Simulation summary

Pb4SSeTe2 (No. 6) by PBE → avg. distance from Pb to its 6 NNs 3.211 Å